DFT results

crystal & system & theory & ECN(Al) & mean bond length around Al [Å] & ECN(Ge) & mean bond length around Ge [Å] & ECN(Zn) & mean bond length around Zn [Å] \\
\hline
Zn/Ge co-doped rocksalt AlN with 4.17% Zn and 4.17% Ge on the cation sites & fully relaxed, single Al$_{44}$Zn$_2$Ge$_2$N$_{48}$ SQS & r2SCAN+rVV10 & 6.0 & 2.021 & 6.0 & 2.007 & 6.0 & 2.121 \\